DFT results

ZrAu$_3$NaTe$_4$ (P$\bar{4}$2m), (100) in-plane biaxial strain of -2.4% by PET-MAD-S 1.6 (machine-learned potential) -> V/N 30.2 A^3/atom
PdCoSrO$_6$ (P$\bar{3}$1m), -2% uniaxial deformation along [0001] by PBEsol -> V/N 12.7 A^3/atom
Pt4FeZn3 (I4/mmm) by r2SCAN -> V/N 14.2 A^3/atom
TiP (titanium phosphide) (Fm$\bar{3}$m) by r2SCAN -> V/N 15.5 A^3/atom